DFT results

Al-site-doped AlAs (F-43m) with 6.8×10²⁰ Zn atoms per cm³ (3.12% of that sublattice), periodically doped with neutral impurities, r2SCAN cell parameters from before doping, excluding SOC | r2SCAN (remark: not checked against measurements) | rms hole–defect scattering matrix element of the dopant multiplied by supercell volume Ω, for q = 0.55 Å⁻¹ at 0.17 eV from the valence band maximum 63 eV Å³
Ga-site-doped GaP (F-43m) with 3.9×10²⁰ Zn atoms per cm³ (1.56% of that sublattice), periodically doped with neutral impurities, r2SCAN cell parameters from before doping, excluding SOC | LAK on r2SCAN geometries (remark: not checked against measurements) | rms hole–defect scattering matrix element of the dopant multiplied by supercell volume Ω, for q = 0.50 Å⁻¹ at 0.20 eV from the valence band maximum 40 eV Å³
bulk AlAs (F-43m) in which Ge substitutes for 6.25% of the As (N_Ge = 1.4×10²¹ cm⁻³), periodically doped with neutral impurities, r2SCAN cell parameters from before doping, excluding SOC | r2SCAN (remark: not checked against measurements) | rms hole–defect scattering matrix element of the dopant multiplied by supercell volume Ω, for q = 0.78 Å⁻¹ at 0.18 eV from the valence band maximum 140 eV Å³
Mo-site-doped 2H-MoTe2 (P63/mmc) with an atomic ratio Ta/(Mo + Ta) of 2% (2.6×10²⁰ cm⁻³), non-SOC calculation, bulk layered phase, ordered array of charge-neutral dopants, undoped lattice constants from r2SCAN+rVV10 | LAK on r2SCAN+rVV10 geometries (remark: not checked against measurements) | rms hole–defect scattering matrix element of the dopant multiplied by supercell volume Ω, for q = 1.08 Å⁻¹ at 0.10 eV from the valence band maximum 31 eV Å³
P-site-doped GaP (F-43m) with 7.7×10²⁰ C atoms per cm³ (3.12% of that sublattice), periodically doped with neutral impurities, r2SCAN cell parameters from before doping, excluding SOC | HSE06 on r2SCAN geometries (remark: not checked against measurements) | rms hole–defect scattering matrix element of the dopant multiplied by supercell volume Ω, for q = 0.58 Å⁻¹ at 0.27 eV from the valence band maximum 31 eV Å³